## tetragonal CaLi2OS in P4/mmm
r2SCAN+D4 results
hole effective mass (harmonic mean over directions): 0.761 m₀

## cubic LiNaTe in F-43m
LDA+SOC results
hole effective mass (harmonic mean over directions): 0.477 m₀

## Cu2CdSiS2Se2 in C2
WC results
hole effective mass (harmonic mean over directions): 0.332 m₀

## cubic LiNaSe in F-43m
LDA results
hole effective mass (harmonic mean over directions): 0.662 m₀

## trigonal W2InKO8 in P-3m1
HLE17 results
remark: doubtful
hole effective mass (harmonic mean over directions): 3.448 m₀

## rhombohedral CdPbSTe in R3m
r²SCAN results
hole effective mass (harmonic mean over directions): 0.521 m₀

## monoclinic SrBaTeBr2 in P2/m
PBEsol+D3(BJ) results
hole effective mass (harmonic mean over directions): 0.690 m₀
formation energy referenced to the R-3m phases of Sr2TeBr2 and Ba2TeBr2: 2.324 meV/atom

## monoclinic Ge2O3 in P21/c
TASK results
hole effective mass (harmonic mean over directions): 1.831 m₀

## rhombohedral Li6KAsO6 in R-3m
MN15-L results
hole effective mass (harmonic mean over directions): 1.728 m₀

## tetragonal TlCu2BSe4 in I-4
r²SCAN results
remark: doubtful: the gap is so narrow that the bands may be inverted
hole effective mass (harmonic mean over directions): 0.104 m₀

## orthorhombic ordered In0.25Al0.75P0.75Sb0.25 in Pmm2
SG4 results
hole effective mass (harmonic mean over directions): 0.256 m₀
Hill shear modulus: 35.30 GPa
VRH-averaged elastic modulus E: 91.24 GPa
Poisson's ratio (Hill): 0.292
theoretical Vickers hardness (H_v, empirical model): 5.330 GPa

## monoclinic TlRbKI3 in C2/c
SOGGA results
remark: doubtful
hole effective mass (harmonic mean over directions): 0.853 m₀

## tetragonal Cu2MgGeSe4 in I-42m
rSCAN results
hole effective mass (harmonic mean over directions): 0.248 m₀

## tetragonal YSi2TaO8 in I-4
GGA-PBEsol results
hole effective mass (harmonic mean over directions): 1.504 m₀
Hill shear modulus: 104.0 GPa
VRH-averaged elastic modulus E: 271.6 GPa
second-order elastic constant C11: 421.9 GPa
second-order elastic constant C12: 188.6 GPa

## Na2LaBiTeS3 in Pm
OFR2 results
hole effective mass (harmonic mean over directions): 0.718 m₀
formation energy referenced to the P2/m phases of Na2LaBiTe4 and Na2LaBiS4: 10.26 meV/atom

## tetragonal Ga2GeSe in I-42d
r²SCAN results
hole effective mass (harmonic mean over directions): 0.131 m₀

## rhombohedral ordered Mg0.75Hg0.25Se0.5Te0.5 in R3m
LDA+U results
hole effective mass (harmonic mean over directions): 0.164 m₀

## tetragonal RbCsTe in P4/nmm
TASK results
remark: doubtful
hole effective mass (harmonic mean over directions): 3.189 m₀

## BaCu2SiTe3Se in Cm
rev-vdW-DF2 results
hole effective mass (harmonic mean over directions): 0.476 m₀

## rhombohedral LaSrSbS in R3m
r2SCAN+SOC results
hole effective mass (harmonic mean over directions): 0.445 m₀

## monoclinic HgSb2Te2Cl2 in C2/m
r²SCAN results
remark: doubtful: two programs disagree under PBEsol
hole effective mass (harmonic mean over directions): 2.944 m₀

## tetragonal TiHfN2S in I4mm
GLLB-SC results
hole effective mass (harmonic mean over directions): 0.693 m₀

## LaAg2InO4 in P-3m1
r²SCAN results
remark: doubtful
hole effective mass (harmonic mean over directions): 2.897 m₀

## triclinic WScY5O12 in P1
r²SCAN results
remark: doubtful
hole effective mass (harmonic mean over directions): 2.732 m₀